Calculated properties

gaseous AlMe(SH), name: methyl(sulfanyl)aluminium by ωB97M-V//ωB97X-D3(BJ) -> Al(3s) character of the attached electron's orbital at the anion's equilibrium geometry 40 %, Al(3p) character of the attached electron's orbital at the anion's equilibrium geometry 31 %, S(3p) character of the attached electron's orbital at the anion's equilibrium geometry 9 %, C(2p) character of the attached electron's orbital at the anion's equilibrium geometry 8 %, portion of the geometry-optimised anion's extra-electron orbital falling outside the shells occupied in the free atoms 8 %, rms radius of the added electron's orbital at the anion equilibrium geometry 2.2 Å